## AlN (aluminum nitride), carbon–scandium defect pair (C(N)–Sc(Al)), charge 0, spin 1/2, about C3v symmetry, nucleus: N with 4 Al at 1.88 to 1.90 Å, 3.16 Å from the atom with the most spin, mean of 6 alike
r2SCAN on HSE06 geometries results
remark: in a test radical the isotropic part was over 25% off the all-electron value
¹⁴N Fermi contact hyperfine constant: -0.49 MHz
¹⁴N anisotropic hyperfine constant b (A∥ = a + 2b): 0.12 MHz

## GaN (gallium nitride), magnesium–phosphorus defect pair (Mg(Ga)–P(N)), charge 0, spin 1/2, about C3v symmetry, nucleus: N with 3 Ga at 1.91 to 1.93 Å and 1 Mg at 1.99 Å, 3.28 Å from the atom with the most spin, mean of 3 alike
DD-PBE0 on HSE06 geometries results
¹⁴N Fermi contact hyperfine constant: 5.52 MHz
¹⁴N anisotropic hyperfine constant b (A∥ = a + 2b): 3.40 MHz
quadrupolar coupling constant CQ for nitrogen-14: -1.84 MHz
spin density integrated over the atom's Voronoi cell: 0.064 electrons

## h-boron nitride, beryllium–vacancy defect pair (Be(B)–V(N)), at the measured lattice, charge -1, spin 1/2, about C2v symmetry, nucleus: N with 3 B at 1.44 to 1.45 Å, 4.09 Å from the atom with the most spin, mean of 2 alike
PBEsol on HSE06 geometries results
¹⁴N Fermi contact hyperfine constant: 1.38 MHz
¹⁴N anisotropic hyperfine constant b (A∥ = a + 2b): 0.41 MHz
quadrupolar coupling constant CQ for nitrogen-14: 0.11 MHz
spin density integrated over the atom's Voronoi cell: 0.008 electrons